Simulation summary

| compound | space group | system | method | principal ¹⁴N hyperfine value (smallest in size) [MHz] | principal ¹⁴N hyperfine value (middle in size) [MHz] | principal ¹⁴N hyperfine value (largest in size) [MHz] | core-polarization part of the isotropic ¹⁴N hyperfine coupling [MHz] |
|---|---|---|---|---|---|---|---|
| wurtzite GaN | P63mc, #186 | pair made of Li substituting for Ga and Zn substituting for Ga, charge -1, spin 1, about Cs symmetry, nucleus: N with 3 Ga at 1.95 Å and 1 Li at 2.28 Å, with the most spin | hybrid DFT (HSE06) | -4.71 | -4.85 | 49.1 | -18.2 |